DFT results

Task: estimate the HSE result for a barium vacancy (V_{Ba}) in TiMg3BaN4 (space group Cm).
Answer: double acceptor level (2-/-) above E_v 0.95 eV

Task: estimate the HSE result for the (100) surface of CaGe2O5 (space group P-1) (ending in O over Ca, from the bulk band edges).
Answer: CBM depth below vacuum 3.93 eV

Task: estimate the r²SCAN result for a neutral indium vacancy (V_{In}) in NbInO4 (space group P2/c) (In-rich).
Answer: energy of formation 8.87 eV

Q: What does r²SCAN give for a fluorine–titanium defect pair (F_{O}–Ti_{Hf}) in ferroelectric orthorhombic HfO2?
A: The lowest energy found relative to the nearest-neighbour configuration for defects 4.8 Å apart in charge state +1 is 0.18 eV and the lowest energy found relative to the nearest-neighbour configuration for defects 4.94 Å apart in charge state +1 is 0.14 eV.

Task: estimate the HSE result for a statistically disordered mixed crystal of In0.1Ga0.9TaO4 (space group P2/c).
Answer: bandgap calculated with spin–orbit coupling (SOC) 5.19 eV, calculated direct band gap 5.44 eV and calculated band gap bowing parameter -0.04 eV

Task: estimate the r2SCAN with HSE06 band edges result for Li on Zn's site in Zn4SeS3 (space group R3m) (site 3a at 0 0 0.75).
Answer: acceptor level (-/0) above E_v 0.13 eV and acceptor level (-/0) below E_c 2.59 eV

Task: estimate the r2SCAN with HSE06 band edges result for a nickel antisite on the silver site (Ni_{Ag}) in NiAgSbS3 (space group P212121).
Answer: no-phonon line energy for hole trapping by the defect in charge state 0 0.87 eV, d_FC (hole capture, initial charge state 0) 0.07 eV, PL band maximum ħω_max for radiative capture of a VBM hole in charge state 0 0.80 eV and emission bandwidth at 300 K for hole capture by a center of charge 0 0.14 eV

Q: What does r2SCAN with HSE06 band edges give for tellurium replacing arsenic (Te_{As}) in FeSi4As4 (space group P1) (site 1a at 0.33 0.23 0.77, in the growth that favours it most) (remark: further charges may be stable)?
A: The defect formation energy at the valence band maximum (q = +1) is -0.20 eV and the defect formation energy at the valence band maximum (q = -1) is 3.16 eV.